DFT results

Task: estimate the vdW-DF-C09 result for a V<sub>3</sub>Cu(010) slab (Cmmm) (thickness t = 3.9 Å).
Answer: vacuum work function 4.1 eV

Q: What does DFT-PBEsol give for the (100) surface of BaNiAuP (P4/nmm) (7.7 Å film)?
A: The near-Fermi-level density of states (DOS, window half-width ≈ 0.2 eV) is 0.690 states/eV per atom.

Task: estimate the DFT-PBEsol result for LiHfRhPb (F-43m).
Answer: volume per atom 17 Å3/atom

Q: What does HSE12s give for Mg4Pt2PdAu (R-3m)?
A: The near-Fermi-level density of states (DOS, window half-width ≈ 0.4 eV) is 0.269 states/eV per atom.

Q: What does hybrid DFT (HSE06) give for LaGaAl<sub>3</sub> (I4mm) (remark: doubtful: it includes the strain energy of another functional's geometry)?
A: The ΔH<sub>f</sub> is -0.5 eV/atom.

Task: estimate the r2SCAN+SOC result for the (110) surface of TaOsSb (F-43m) (6.5 Å film).
Answer: vacuum work function 4.3 eV

Q: What does optB86b-vdW+SOC give for a NbNi<sub>8</sub>(100) slab (I4/mmm) (thickness t = 3.7 Å)?
A: The vacuum work function is 4.9 eV.

Q: What does hybrid DFT (HSE06) give for a Sb substitutional on Te in KTlTe<sub>2</sub> (I4/mcm) (1 out of 16)?
A: The substitution energy E<sub>sub</sub> is 1.5 eV.

Q: What does DFT (r2SCAN) give for a SrCaAg<sub>2</sub>(110) slab (P4/mmm) (thickness t = 8.0 Å)?
A: The nearest-neighbor distance averaged over all atoms is 3.134 Å, the film thickness measured between the outermost atomic centers is 5.655 Å and the minimum distance between any two atoms is 3.001 Å.

Q: What does DFT (r2SCAN) give for Mg<sub>4</sub>Zn<sub>3</sub>Cd<sub>3</sub>Se<sub>8</sub>Te<sub>2</sub> (Cm) (remark: doubtful: it includes the strain energy of another functional's geometry)?
A: The ΔH<sub>f</sub> is -1.0 eV/atom.

Task: estimate the DFT-PBEsol result for a HfH<sub>2</sub>Se<sub>2</sub>(110) slab (C2/m) (thickness t = 13.2 Å).
Answer: electron affinity 5.3 eV

Task: estimate the DFT-PBEsol result for a Ba<sub>2</sub>CdZnO<sub>2</sub>S<sub>2</sub>(11-20) slab (P3m1) (thickness t = 8.2 Å).
Answer: ionisation energy 4.5 eV

Task: estimate the DFT-PBEsol result for neutral interstitial O in silicon (Si) (C2/m) (54-atom supercell, referenced to the pure elements).
Answer: E<sub>form</sub> -3.2 eV

Task: estimate the hybrid DFT (HSE06) result for a Ti<sub>4</sub>C<sub>2</sub>SbP(11-20) slab (P-6m2) (thickness t = 6.3 Å) (remark: doubtful: it includes the strain energy of another functional's geometry).
Answer: surface energy 2.1 J/m²

Task: estimate the hybrid DFT (HSE06) result for a (10-10) slab of cesium hexachloroplumbate(IV) (Cs<sub>2</sub>PbCl<sub>6</sub>) (P-3m1) (thickness t = 12.6 Å).
Answer: calculated band gap E<sub>g</sub> 2.9 eV

Task: estimate the r2SCAN+D3(BJ) result for HfGe<sub>2</sub>BiO<sub>8</sub> (I-4m2).
Answer: near-Fermi-level density of states (DOS, window half-width ≈ 0.4 eV) 0.138 states/eV per atom